[r2SCAN] orthorhombic AlTi2V2S8 in Imm2, No. 44: electron effective mass mn* (density of states) = 1.6 m0, effective density of states at the conduction band edge at 300 K = 5.2e+19 cm^-3, E(next same-spin CB) − E(lowest CB) = 0.10 eV, effective mass of a hole (m*h) = 4.2 m0, hole density-of-states effective mass = 3.3 m0, valence band effective density of states Nv at 300 K = 1.5e+20 cm^-3
[r2SCAN] MgGaAlS4 in I-4: electron effective mass mn* (density of states) = 0.35 m0, effective density of states at the conduction band edge at 300 K = 5.2e+18 cm^-3, splitting between the lowest and second-lowest conduction bands = 0.22 eV, effective mass of a hole (m*h) = 3.5 m0, hole density-of-states effective mass = 11 m0, valence band effective density of states Nv at 300 K = 9.6e+20 cm^-3
[r²SCAN+rVV10] triclinic C9H15NOS in P-1, No. 2: electron effective mass mn* (density of states) = 2.3 m0, effective density of states at the conduction band edge at 300 K = 8.8e+19 cm^-3, splitting between the lowest and second-lowest conduction bands = 0.27 eV, effective mass of a hole (m*h) = 3.7 m0, hole density-of-states effective mass = 5.1 m0, valence band effective density of states Nv at 300 K = 2.9e+20 cm^-3
[r²SCAN+rVV10] triclinic C14H16O4S in P-1, No. 2: electron effective mass mn* (density of states) = 11 m0, effective density of states at the conduction band edge at 300 K = 9.1e+20 cm^-3, splitting between the lowest and second-lowest conduction bands = 0.27 eV, effective mass of a hole (m*h) = 13 m0, hole density-of-states effective mass = 9.0 m0, valence band effective density of states Nv at 300 K = 6.7e+20 cm^-3
[r2SCAN] tetragonal RbAgC2 in P4/mmm, No. 123: electron effective mass mn* (density of states) = 3.6 m0, effective density of states at the conduction band edge at 300 K = 1.7e+20 cm^-3, splitting between the lowest and second-lowest conduction bands = 0.00 eV, effective mass of a hole (m*h) = 1.2 m0, hole density-of-states effective mass = 2.8 m0, valence band effective density of states Nv at 300 K = 1.2e+20 cm^-3
[r2SCAN] triclinic Y(SeO3)F in P-1, No. 2: electron effective mass mn* (density of states) = 3.3 m0, effective density of states at the conduction band edge at 300 K = 1.5e+20 cm^-3, splitting between the lowest and second-lowest conduction bands = 0.47 eV, effective mass of a hole (m*h) = 2.4 m0, hole density-of-states effective mass = 4.2 m0, valence band effective density of states Nv at 300 K = 2.1e+20 cm^-3
[r²SCAN+rVV10] monoclinic RbThS2F in P2_1/m, No. 11: electron effective mass mn* (density of states) = 2.6 m0, effective density of states at the conduction band edge at 300 K = 1e+20 cm^-3, splitting between the lowest and second-lowest conduction bands = 0.20 eV, effective mass of a hole (m*h) = 5.5 m0, hole density-of-states effective mass = 9.8 m0, valence band effective density of states Nv at 300 K = 7.7e+20 cm^-3
[r2SCAN] triclinic Tl2Cr2O7 in P-1, No. 2: electron effective mass mn* (density of states) = 5.2 m0, effective density of states at the conduction band edge at 300 K = 3e+20 cm^-3, splitting between the lowest and second-lowest conduction bands = 0.01 eV, effective mass of a hole (m*h) = 2.4 m0, hole density-of-states effective mass = 4.9 m0, valence band effective density of states Nv at 300 K = 2.7e+20 cm^-3